DFT results

Compound & Case & Theory & Remark & Initial-state ΔBE(O 1s) vs. the O mean in the defect-free film [eV] & Initial-state chemical shift of the O 1s XPS binding energy from the same atom's defect-free value [eV] \\
\hline
InGaZnO$_{4}$ quenched into the amorphous state at 3 K ps⁻¹ & O atom (bonded to 2 In, 1 Ga and 1 Zn; 3.91 Å from the defect) at an O vacancy holding one H (charge +1; as H on metal; the missing O was bonded to 2 Ga and 1 Zn; nearest metals Ga at 1.7 Å, Zn at 1.8 Å, Ga at 2.1 Å, Zn at 3.6 Å and In at 3.6 Å) & r2SCAN & not checked against measurements; a learned potential made the glass; includes a lasting rearrangement of the glass; without the cell's charged background, about 0.2 eV higher per unit of positive charge; with the core hole its sign may differ & 0.26 & 0.11 \\